First-principles data

Calculations on FeP3O9 (space group P-1) with r2SCAN+U yield a hole band mass in a direction inclined at 6° to [001] of 11 m₀ and a hole effective mass along a direction 7° from [110] of 21 m₀.